We ran r2SCAN ΔSCF on r2SCAN+rVV10 geometries on a surface O atom (bonded to Si, and to Al of the adsorbate; 0.3 Å below the adsorbate-free surface's top heavy atom) beside the adsorbed product of the step O-H* + AlEt3 → O-AlEt2* + C2H6 on OH-terminated α-cristobalite SiO2(101) bearing 4.9 single Si–OH groups per square nanometer (adsorbate coverage of 0.61 per nm²) (remark: its lab check passed, but had no case like this; the product may have lower forms) and found that its core-level O 1s binding energy (from the vacuum level of the adsorbate-free surface, calibrated to one measured line) is 536.50 eV, its core-level O 1s binding-energy shift (relative to the substrate's own line) is -1.47 eV, its initial-state part of the O 1s shift (relative to the substrate's own line) is -1.28 eV and its final-state (screening) part of the O 1s shift (relative to the substrate's own line) is -0.19 eV.